harmonic transition-state theory on rev-vdW-DF2 predicts that CH2OH(ads) → HCHO(ads) + H(ads) on RuAl(110) with mixed Al/Ru termination (remark: this method missed its lab check on barriers) has a log10 of the forward rate constant in s⁻¹ (200 °C) of 7.4, a log10 of the forward rate constant in s⁻¹ (300 °C) of 8.5, a log10 of the forward rate constant in s⁻¹ (400 °C) of 9.3 and a log10 of the backward rate constant in s⁻¹ (300 °C, per site at unit coverages) of -0.5.
harmonic transition-state theory on RPBE//rev-vdW-DF2 gives the decomposition of surface-bound HCOOH to surface-bound COOH and H on Mo(321) with 2.7 coadsorbed CH2CHCH2 per nm² (slab cell with a surface area of 1.11 nm²) (remark: the barrier may be too high, as the path starts above the reactants' lowest state) a log10 of the forward rate constant in s⁻¹ (200 °C) of 8.8, a log10 of the forward rate constant in s⁻¹ (300 °C) of 9.6, a log10 of the forward rate constant in s⁻¹ (400 °C) of 10.1 and a log10 of the backward rate constant in s⁻¹ (300 °C, per site at unit coverages) of 2.9.
harmonic transition-state theory on RPBE//rev-vdW-DF2 gives the surface dissociation step H2(ad) → 2 H(ad) on ruthenium(0001) with a pre-existing chlorine coverage of 6.9 atoms per nm² (slab cell with a surface area of 1.02 nm²) a log10 of the forward rate constant in s⁻¹ (200 °C) of 5.9, a log10 of the forward rate constant in s⁻¹ (300 °C) of 6.6, a log10 of the forward rate constant in s⁻¹ (400 °C) of 7.0 and a log10 of the backward rate constant in s⁻¹ (300 °C, per site at unit coverages) of 8.5.
harmonic transition-state theory on rev-vdW-DF2 predicts that the dissociation of adsorbed BH2F into adsorbed BHF and H on Rh(100) (remark: this method missed its lab check on barriers; no saddle, as the path falls straight to the products; further bonds break past the saddle) has a log10 of the forward rate constant in s⁻¹ (200 °C) of 12.2, a log10 of the forward rate constant in s⁻¹ (300 °C) of 12.2, a log10 of the forward rate constant in s⁻¹ (400 °C) of 12.2, a log10 of the backward rate constant in s⁻¹ (300 °C, per site at unit coverages) of 0.8 and a log10 of the reaction probability per collision from the gas (300 °C) of -0.8.
harmonic transition-state theory on optB88-vdW//rev-vdW-DF2 predicts that the reaction Ni(CH2CHCH2)(Cp)* → Ni(CH2CHCH)(Cp)* + H* on Si-terminated NiSi2(111) precovered with 5.2 H per nm² (slab cell with a surface area of 1.15 nm²) (remark: the same calculation in rev-vdW-DF2 missed its lab check on clean surfaces' barriers; may be too fast, as any rise to the separated fragments isn't counted) has a log10 of the forward rate constant in s⁻¹ (200 °C) of 2.2, a log10 of the forward rate constant in s⁻¹ (300 °C) of 4.2, a log10 of the forward rate constant in s⁻¹ (400 °C) of 5.6 and a log10 of the reaction probability per collision from the gas (300 °C, if the layer doesn't block it) of -0.4.
harmonic transition-state theory on rev-vdW-DF2 predicts that the Ir(211) surface reaction Ir(cyclo[CCH2CH2CHCHCH2CH2CH])(MeCp)* → Ir(MeCp)* + cyclo[CCH2CH2CHCHCH2CH2CH]* (remark: this method missed its lab check on barriers; an adsorbate's ring lies on the surface, and has nearly left its metal) has a log10 of the forward rate constant in s⁻¹ (200 °C) of 12.3, a log10 of the forward rate constant in s⁻¹ (300 °C) of 12.4 and a log10 of the forward rate constant in s⁻¹ (400 °C) of 12.4.
harmonic transition-state theory on rev-vdW-DF2 predicts that CH3N(CH3)CH2CH2N(CH2)CH2* → CH3N(CH3)CH2CH2NCH2* + CH2* on Co/Si-terminated CoSi2(110) (remark: this method missed its lab check on barriers) has a log10 of the forward rate constant in s⁻¹ (200 °C) of 7.7, a log10 of the forward rate constant in s⁻¹ (300 °C) of 8.7, a log10 of the forward rate constant in s⁻¹ (400 °C) of 9.5 and a log10 of the backward rate constant in s⁻¹ (300 °C, per site at unit coverages) of -1.2.
harmonic transition-state theory on RPBE//rev-vdW-DF2 gives the reaction Cu(P(CH3)3)(Cp)* → Cu(Cp)* + P(CH3)3* on Al-terminated θ-CuAl2(001) precovered with 3.3 (Cp) per nm² (slab cell with a surface area of 1.83 nm²) (remark: the barrier may be far too high, as the path may not begin at the reactant's lowest pose; the layer rearranges into a higher form than its reference, and a lower one may exist; the search may have missed a lower arrangement of the layer; may be too fast, as any rise to the separated fragments isn't counted; the reactant is unbound in this method, so this means little) a log10 of the forward rate constant in s⁻¹ (200 °C) of -12.5, a log10 of the forward rate constant in s⁻¹ (300 °C) of -8.4 and a log10 of the forward rate constant in s⁻¹ (400 °C) of -5.4.
harmonic transition-state theory on rev-vdW-DF2 predicts that the reaction CpH* → (Cp)* + H* on Mo/Si-terminated tetragonal MoSi2(110) (remark: this method missed its lab check on barriers; the barrier may be too low, as DFT didn't follow the whole path) has a log10 of the forward rate constant in s⁻¹ (200 °C) of 3.1, a log10 of the forward rate constant in s⁻¹ (300 °C) of 5.0, a log10 of the forward rate constant in s⁻¹ (400 °C) of 6.4, a log10 of the backward rate constant in s⁻¹ (300 °C, per site at unit coverages) of 6.7 and a log10 of the reaction probability per collision from the gas (300 °C) of 0.0.
harmonic transition-state theory on r2SCAN+rVV10//rev-vdW-DF2 predicts that the reaction Al(CH3)3* → Al(CH3)2* + CH3* on Al/Ni-terminated NiAl(110) precovered with 2.4 dmap per nm² (1.64 nm² cell, dmap: 1-dimethylamino-2-propoxide) (remark: the same calculation in rev-vdW-DF2 missed its lab check on clean surfaces' barriers; the layer has a lower arrangement that the search missed; the saddle has no imaginary mode on a rigid slab) has a log10 of the forward rate constant in s⁻¹ (200 °C) of 8.7, a log10 of the forward rate constant in s⁻¹ (300 °C) of 8.9 and a log10 of the forward rate constant in s⁻¹ (400 °C) of 9.0.
harmonic transition-state theory on rev-vdW-DF2 gives the reaction CoCp2* → Co(Cp)* + (Cp)* on Co/Si-terminated CoSi(100) (remark: this method missed its lab check on barriers; the path may rise further; only an estimate, as no saddle converged) a log10 of the forward rate constant in s⁻¹ (200 °C) of 0.0, a log10 of the forward rate constant in s⁻¹ (300 °C) of 2.3, a log10 of the forward rate constant in s⁻¹ (400 °C) of 3.9, a log10 of the backward rate constant in s⁻¹ (300 °C, per site at unit coverages) of -13.8 and a log10 of the reaction probability per collision from the gas (300 °C) of -4.2.